Computed values

DFT (r2SCAN) run on Mn2NiBi2 (space group P-4m2) finished: ΔHf = 0.0 eV atom⁻¹
r²SCAN+rVV10 run on uranium manganese bismuth nitride (UMn2BiN) (space group P21/m, #11) finished: ΔHf = -0.6 eV atom⁻¹
DFT (r2SCAN) run on K4Na2Os2O11 (space group P4mm) finished: ΔHf = -1.5 eV atom⁻¹
DFT (r2SCAN) run on niobium technetium silicide (Nb4TcSi3) (space group I4/mcm, #140) finished: ΔHf = -0.7 eV atom⁻¹
r²SCAN+U+rVV10 run on AgMnSbBr6 (space group P312, #149) finished: ΔHf = -0.8 eV atom⁻¹
DFT-PBE run on Tb3O4I (space group Cmcm, #63) finished: ΔHf = -3.2 eV atom⁻¹
optB86b-vdW run on platinum telluride (Pt2Te3) (space group P21/m, #11) finished: ΔHf = -0.2 eV atom⁻¹
DFT-PBE run on MnTaO4 (space group P2/c) finished: ΔHf = -2.3 eV atom⁻¹
r²SCAN+U+rVV10 run on strontium iron oxide (Sr2FeO4) (space group I4/mmm, #139) finished: ΔHf = -2.5 eV atom⁻¹
r²SCAN+D4 run on cadmium thorium bromide (CdThBr6) (space group R-3, #148) finished: ΔHf = -1.6 eV atom⁻¹
r²SCAN+rVV10 run on Co(OH)Cl (space group P63mc) finished: ΔHf = -1.1 eV atom⁻¹
DFT (r2SCAN) run on chromium nickel boride (Cr3NiB6) (space group Amm2, #38) finished: ΔHf = -0.3 eV atom⁻¹
DFT-PBE run on chalcopyrite BeCN2 (space group I-42d) finished: ΔHf = -0.4 eV atom⁻¹
hybrid DFT (HSE06) run on sodium manganese phosphide (NaMnP) (space group P4/nmm, #129) finished: ΔHf = -0.7 eV atom⁻¹
r²SCAN+rVV10 run on BPS3 (space group P212121, #19) finished: ΔHf = -0.3 eV atom⁻¹
HSEsol run on KGeON (space group Pca21, #29) finished: ΔHf = -1.1 eV atom⁻¹